r²SCAN on r²SCAN+rVV10 geometries run on amorphous Al2O3 with 7.2 F per nm², surface Al atom (bonded to F and 4 O, and to Cl of the adsorbate; 1.9 Å below the adsorbate-free surface's top heavy atom) beside intact adsorbed SiHCl3, coverage 0.90 per nm² (remark: one small patch, and a learned potential made the glass; the surface is metastable, as it has a lower form; at best metastable, as a reacted form is lower) finished: Bader charge on Al in the ground state = 2.52 e, Al Bader charge (core-hole state, incl. hole charge) = 2.92 e